CaPt3 (R-3m) was studied in r²SCAN, where its 3d-projected local density of states at the Fermi level per eV per calcium atom equals 0.097 and its 5d-projected local density of states at the Fermi level per eV per platinum atom equals 0.54. Within r²SCAN, NbRhV2 (P42/mmc) is found to have a 4d-projected local density of states at the Fermi level per eV per niobium atom of 0.47, a 3d-projected local density of states at the Fermi level per eV per vanadium atom of 0.72 and a 4d-projected local density of states at the Fermi level per eV per rhodium atom of 0.31. Within r2SCAN+rVV10, Y5GaTe4 (I4/m) is found to have a 4d-projected local density of states at the Fermi level per eV per yttrium atom of 0.58, a 4s-projected local density of states at the Fermi level per eV per gallium atom of 0.004, a 4p-projected local density of states at the Fermi level per eV per gallium atom of 0.17, a 5s-projected local density of states at the Fermi level per eV per tellurium atom of 0.004 and a 5p-projected local density of states at the Fermi level per eV per tellurium atom of 0.063. Within r²SCAN, Ga2Sc2Zn15 (R-3m) is found to have a 3d-projected local density of states at the Fermi level per eV per scandium atom of 0.77, a 3d-projected local density of states at the Fermi level per eV per zinc atom of 0.006, a 4s-projected local density of states at the Fermi level per eV per gallium atom of 0.041 and a 4p-projected local density of states at the Fermi level per eV per gallium atom of 0.19. antiperovskite InLa3O (Pm-3m) was studied in r2SCAN+rVV10, where its 5d-projected local density of states at the Fermi level per eV per lanthanum atom equals 0.68, its 4f-projected local density of states at the Fermi level per eV per lanthanum atom equals 0.10, its 5s-projected local density of states at the Fermi level per eV per indium atom equals 0.005, its 5p-projected local density of states at the Fermi level per eV per indium atom equals 0.084 and its 2p-projected local density of states at the Fermi level per eV per oxygen atom equals 0.029. Hf4Ir3Ni (I4/mmm) was studied in r²SCAN, where its 5d-projected local density of states at the Fermi level per eV per hafnium atom equals 0.65, its 3d-projected local density of states at the Fermi level per eV per nickel atom equals 0.88 and its 5d-projected local density of states at the Fermi level per eV per iridium atom equals 0.48. Within r²SCAN, GaNb14V (P4/mmm) is found to have a 4d-projected local density of states at the Fermi level per eV per niobium atom of 1.15, a 3d-projected local density of states at the Fermi level per eV per vanadium atom of 1.10, a 4s-projected local density of states at the Fermi level per eV per gallium atom of 0.13 and a 4p-projected local density of states at the Fermi level per eV per gallium atom of 0.40. Within r2SCAN+rVV10, HfSe4Sn (P2/m) is found to have a 5d-projected local density of states at the Fermi level per eV per hafnium atom of 0.061, a 5s-projected local density of states at the Fermi level per eV per tin atom of 0.055, a 5p-projected local density of states at the Fermi level per eV per tin atom of 0.007 and a 4p-projected local density of states at the Fermi level per eV per selenium atom of 0.15. Within r²SCAN, Sr2CaTaO6 (P21/c) is found to have a 4d-projected local density of states at the Fermi level per eV per strontium atom of 0.047, a 3d-projected local density of states at the Fermi level per eV per calcium atom of 0.034, a 5d-projected local density of states at the Fermi level per eV per tantalum atom of 0.012 and a 2p-projected local density of states at the Fermi level per eV per oxygen atom of 0.66. Within r²SCAN, Au2Ba3Ge4Pd2 (Immm) is found to have a 5d-projected local density of states at the Fermi level per eV per barium atom of 0.71, a 4d-projected local density of states at the Fermi level per eV per palladium atom of 0.42, a 5d-projected local density of states at the Fermi level per eV per gold atom of 0.10, a 4s-projected local density of states at the Fermi level per eV per germanium atom of 0.044 and a 4p-projected local density of states at the Fermi level per eV per germanium atom of 0.87. Within r²SCAN, MnRhSb (F-43m) is found to have a 3d-projected local density of states at the Fermi level per eV per manganese atom of 0.46, a 4d-projected local density of states at the Fermi level per eV per rhodium atom of 0.58, a 5s-projected local density of states at the Fermi level per eV per antimony atom of 0.042 and a 5p-projected local density of states at the Fermi level per eV per antimony atom of 0.47. Within r²SCAN, Hf2SnC (R3m) is found to have a 5d-projected local density of states at the Fermi level per eV per hafnium atom of 0.47, a 5s-projected local density of states at the Fermi level per eV per tin atom of 0.019, a 5p-projected local density of states at the Fermi level per eV per tin atom of 0.20 and a 2p-projected local density of states at the Fermi level per eV per carbon atom of 0.050. CaIn6Rh (P4/mmm) was studied in r²SCAN, where its 3d-projected local density of states at the Fermi level per eV per calcium atom equals 0.21, its 4d-projected local density of states at the Fermi level per eV per rhodium atom equals 0.30, its 5s-projected local density of states at the Fermi level per eV per indium atom equals 0.043 and its 5p-projected local density of states at the Fermi level per eV per indium atom equals 0.26. CaCuGe (P-6m2) was studied in r²SCAN, where its 3d-projected local density of states at the Fermi level per eV per calcium atom equals 0.25, its 3d-projected local density of states at the Fermi level per eV per copper atom equals 0.12, its 4s-projected local density of states at the Fermi level per eV per germanium atom equals 0.016 and its 4p-projected local density of states at the Fermi level per eV per germanium atom equals 0.61. Within r²SCAN, IrPd2Rh5 (I4/mmm) is found to have a 4d-projected local density of states at the Fermi level per eV per rhodium atom of 1.23, a 5d-projected local density of states at the Fermi level per eV per iridium atom of 1.25 and a 4d-projected local density of states at the Fermi level per eV per palladium atom of 1.19. Within r²SCAN, MoFe3 (P4/mmm) is found to have a 4d-projected local density of states at the Fermi level per eV per molybdenum atom of 0.71 and a 3d-projected local density of states at the Fermi level per eV per iron atom of 0.39. Within r²SCAN, LaPd4Sc (Cmcm) is found to have a 5d-projected local density of states at the Fermi level per eV per lanthanum atom of 0.54, a 4f-projected local density of states at the Fermi level per eV per lanthanum atom of 0.071, a 3d-projected local density of states at the Fermi level per eV per scandium atom of 0.43 and a 4d-projected local density of states at the Fermi level per eV per palladium atom of 0.075. Within r2SCAN+rVV10, MnS4V (C2/m) is found to have a 3d-projected local density of states at the Fermi level per eV per manganese atom of 0.066, a 3d-projected local density of states at the Fermi level per eV per vanadium atom of 0.71 and a 3p-projected local density of states at the Fermi level per eV per sulfur atom of 0.16. Within r²SCAN, AuPt6Zn (P4/mmm) is found to have a 5d-projected local density of states at the Fermi level per eV per platinum atom of 0.92, a 5d-projected local density of states at the Fermi level per eV per gold atom of 0.22 and a 3d-projected local density of states at the Fermi level per eV per zinc atom of 0.010. Within r²SCAN, AgIrO4 (P-1) is found to have a 4d-projected local density of states at the Fermi level per eV per silver atom of 0.21, a 5d-projected local density of states at the Fermi level per eV per iridium atom of 0.55 and a 2p-projected local density of states at the Fermi level per eV per oxygen atom of 0.22. Ag14AuPd (Amm2) was studied in r²SCAN, where its 4d-projected local density of states at the Fermi level per eV per palladium atom equals 0.28, its 4d-projected local density of states at the Fermi level per eV per silver atom equals 0.044 and its 5d-projected local density of states at the Fermi level per eV per gold atom equals 0.086. Al2Co2IrMn2Rh (P-4m2) was studied in r²SCAN, where its 3d-projected local density of states at the Fermi level per eV per manganese atom equals 0.65, its 3d-projected local density of states at the Fermi level per eV per cobalt atom equals 0.54, its 4d-projected local density of states at the Fermi level per eV per rhodium atom equals 0.39, its 5d-projected local density of states at the Fermi level per eV per iridium atom equals 0.47 and its 3p-projected local density of states at the Fermi level per eV per aluminum atom equals 0.12. Within r²SCAN, La4Cu5As8 (Amm2) is found to have a 5d-projected local density of states at the Fermi level per eV per lanthanum atom of 0.098, a 4f-projected local density of states at the Fermi level per eV per lanthanum atom of 0.043, a 3d-projected local density of states at the Fermi level per eV per copper atom of 0.073, a 4s-projected local density of states at the Fermi level per eV per arsenic atom of 0.013 and a 4p-projected local density of states at the Fermi level per eV per arsenic atom of 0.17. PtY8Zn2 (C2/m) was studied in r²SCAN, where its 4d-projected local density of states at the Fermi level per eV per yttrium atom equals 0.81, its 5d-projected local density of states at the Fermi level per eV per platinum atom equals 0.30 and its 3d-projected local density of states at the Fermi level per eV per zinc atom equals 0.018.